Calculated properties

Crystal, System, Theory, Remark, Result
clean m-ZrO2(-111), "surface Zr atom (bonded to 6 O, and to O of the adsorbate; 1.2 Å below the adsorbate-free surface's top heavy atom) beside reacted SiMe3(OH) (split into C3H9OSi (on Zr) and H (on O)), surface coverage 0.75 nm⁻²", r2SCAN ΔSCF on r2SCAN+rVV10 geometries, "its lab check passed, but had no case like this; other products may be lower; less sure for a transition metal in a compound", "Zr 3d5/2 BE shift from the substrate signal -0.23 eV; Zr 3d5/2 XPS shift due to initial-state effects, measured from the substrate's own peak -0.36 eV; Zr 3d5/2 final-state shift vs. the substrate line 0.13 eV"
SiO2 on Si0.75Ge0.25(001) strained to the silicon lattice, "Si dangling bond (backed by two Si and one Ge, a centre of the Pb family) near the interface, 0.9 Å into the Si0.75Ge0.25 from interface 1, total charge +1, reaction: Si-H → H in one of that atom's back bonds", r2SCAN + transition-state theory with a kT/h prefactor, "one path at one site in one model; a carrier stays in the bands, so the reacting atoms have another charge; the same calculation in HSE06 missed its lab check", log10 of the ZPE-corrected forward rate constant in s⁻¹ at 125 °C -7.8; log10 of the ZPE-corrected forward rate constant in s⁻¹ at 400 °C 0.9
α-quartz GeO2, "interstitial B atom (B_i), lowest-energy structure on the migration pathway", GGA-PBEsol, depends on the cell's size; a rival form or path lies close; not checked against measurements, "Ω_rel for q = +3 with EF at the valence-band maximum -7.5 Å3; charge-state +3 relaxation volume, Fermi level pinned to the conduction band edge 7.4 Å3"
gaseous ZrOI, name: iodooxozirconium, G0W0@ωB97X-D3(BJ)//ωB97X-D3(BJ), not checked against measurements, "binding energy of occupied level 7 counted down from the HOMO, degenerate levels counted once 20.3 eV; binding energy of occupied level 8 counted down from the HOMO, degenerate levels counted once 25.9 eV; binding energy of occupied level 9 counted down from the HOMO, degenerate levels counted once 36.9 eV; binding energy of occupied level 10 counted down from the HOMO, degenerate levels counted once 37.8 eV"
amorphous Ga2O3, "O atom (bonded to 3 Ga; 2.64 Å from the defect) at an O vacancy holding two H (charge +2; as one H on metal and a hydroxyl; the missing O was bonded to 3 Ga; nearest metals Ga at 1.7 Å, Ga at 2.1 Å, Ga at 2.9 Å, Ga at 3.3 Å and Ga at 3.4 Å)", r²SCAN, such values missed their lab check; a learned potential made the glass, ¹⁷O C_Q 5.44 MHz; quadrupolar asymmetry parameter ηQ 0.24
Ga dangling bond (backed by two As and one O) with added SH near the interface of Al2O3 on cation-terminated In0.5Ga0.5As(001), "depth 0.4 Å in In0.5Ga0.5As from interface 1, upper cation-terminated In0.5Ga0.5As(001)/Al2O3 interface", HSE, "one site in one model; the site was built around H, so may be tight; a lower structure may be missing; not checked against measurements", "SH binding energy (positive = bound) vs. the free radical, charge state 0 before and after 2.98 eV; Eb(SH) relative to the isolated SH radical, Eb > 0 if bound, EF = EV of In0.5Ga0.5As 2.13 eV; binding energy (positive if bound) relative to a free SH radical, Fermi level at mid-gap of In0.5Ga0.5As 2.39 eV; binding energy of SH (positive for bound) referenced to the free SH radical, EF at the conduction-band minimum of In0.5Ga0.5As 2.65 eV"
I/Au(100) with 5.9 I atoms nm⁻² adsorbed on the originally clean surface, "removal of one surface atom as AuI3(g), lateral cell area of 1.34 nm²", rev-vdW-DF2//r2SCAN+rVV10, not checked against measurements; an upper bound, "energy required for removal at the least strongly held site found, any ligands being taken from the surface 3.94 eV"
a-La2Si2O7, "reaction La-O + H2 → La-H + H-O of one molecule with one La-O bond, at the bond with the lowest TS energy found", rev-vdW-DF2 on r2SCAN+rVV10 geometries, "barely checked against measurements; a learned potential made the glass; probably about 0.2 eV too low, to judge by coupled cluster on molecules; the search is unsure in glasses with a metal; the attacked bond doesn't fully break; includes the molecule's move from another atom, where it may react more easily", reaction barrier measured from the molecule's most stable state beside the bond 0.34 eV